Simulation summary

Task: estimate the r2SCAN+rVV10 result for a MoS2 monolayer with an Cl adatom density of 8.6 nm⁻² (1.40 nm² cell) (remark: a rebuilt layer, which a real surface needn't reach; from a provisional projection).
Answer: avg. ICOHP (Mo–S back bonds, intact), before modification, surface Mo binding 1 added Cl -3.46 eV and mean ICOHP of the intact Mo–S back bonds after modification, for surface Mo bonded to 1 added Cl -3.61 eV